RPBE//rev-vdW-DF2 predicts that the reaction Ru(C6H6)(tmm)(g) + 4 CH3CH(CH3)OH(g) → Ru(s) + 4 CH3C(CH3)O(g) + 5 C2H4(g) (tmm: trimethylenemethane) (remark: this method missed its lab check, putting depositions too far uphill) has a reaction energy without zero-point or thermal corrections of 1.09 eV, a thermodynamic driving force as ΔG of reaction at 200 °C, each gas at 1 bar of -3.01 eV, a thermodynamic driving force as ΔG of reaction at 300 °C, each gas at 1 bar of -3.76 eV and a thermodynamic driving force as ΔG of reaction at 400 °C, each gas at 1 bar of -4.50 eV.
r2SCAN+rVV10//rev-vdW-DF2 predicts that the reaction Co(iPr-amd)2(g) → Co(s) + HiPr-amd(g) + CH3CCH(g) + 2 CH3CN(g) + 1/2 C2H4(g) + 2 H2(g) (HiPr-amd: N,N'-diisopropylacetamidine, iPr-amd: N,N'-diisopropylacetamidinate) (remark: this method missed its lab check, putting depositions too far uphill) has a reaction energy without zero-point or thermal corrections of 5.31 eV, a thermodynamic driving force as ΔG of reaction at 200 °C, each gas at 1 bar of 0.36 eV, a thermodynamic driving force as ΔG of reaction at 300 °C, each gas at 1 bar of -0.52 eV and a thermodynamic driving force as ΔG of reaction at 400 °C, each gas at 1 bar of -1.39 eV.
RPBE//rev-vdW-DF2 gives the reaction Mo(PF3)6(g) + 2/3 Si3H8(g) → MoSi2(s) + 6 PF3(g) + 8/3 H2(g) (remark: this method missed its lab check, putting depositions too far uphill) a reaction energy without zero-point or thermal corrections of 0.31 eV, a thermodynamic driving force as ΔG of reaction at 200 °C, each gas at 1 bar of -5.00 eV, a thermodynamic driving force as ΔG of reaction at 300 °C, each gas at 1 bar of -6.00 eV and a thermodynamic driving force as ΔG of reaction at 400 °C, each gas at 1 bar of -6.98 eV.
r2SCAN+rVV10//rev-vdW-DF2 predicts that the reaction Rh(CH2CHCH2)(CO)2(g) + 1/2 CH3OH(g) → Rh(s) + CH3CHCH2(g) + 1/2 HCHO(g) + 2 CO(g) (remark: this method missed its lab check, putting depositions too far uphill) has a reaction energy without zero-point or thermal corrections of 1.36 eV, a thermodynamic driving force as ΔG of reaction at 200 °C, each gas at 1 bar of -0.14 eV, a thermodynamic driving force as ΔG of reaction at 300 °C, each gas at 1 bar of -0.42 eV and a thermodynamic driving force as ΔG of reaction at 400 °C, each gas at 1 bar of -0.69 eV.